First-principles data

With r²SCAN, we obtain for an O atom (bonded to 2 In and 1 Zn at 1.86 to 2.15 Å) in a-InGaZnO4 at a low density of 5.53 g/cm³ (quenched, defect-free, sample ID 5) (remark: such values missed their lab check; a learned potential made the glass) a ¹⁷O QCC (C_Q) of 4.85 MHz and an electric field gradient asymmetry parameter of 0.06.